First-principles data

TASK on r2SCAN geometries run on BAs (F-43m) with 3.12% of the As atoms replaced by Se (1.1×10²¹ cm⁻³), without spin-orbit coupling, periodic arrangement of neutral dopant atoms, undoped bulk r2SCAN cell dimensions (remark: the same calculation in HSE06 missed its lab check) finished: calculated E_g(charged) − E_g(neutral) for the undoped host with as many extra electrons in jellium = -0.020 eV, electron optical effective mass (undoped host, same electron concentration, jellium background) = 0.347 m₀, Drude plasma frequency of the pristine host with the same electron concentration and a uniform compensating background = 2.13 eV
r2SCAN on r2SCAN+rVV10 geometries run on pristine Cu₂O(111), O atom (bonded to H and C, and to Cu of the surface; donating an H bond to O) of intact adsorbed iPrOH, 0.81 nm⁻² coverage (remark: another termination may be more stable; the surface is metastable, as it has a lower form; includes a rearrangement of the slab) finished: ground-state partial charge on O from Bader analysis = -1.20 e, QTAIM charge of O in the presence of the core hole, including the hole's charge = -0.97 e, Bader electrons gained by the adsorbate upon core-hole creation (overestimates the charge transfer) = 0.24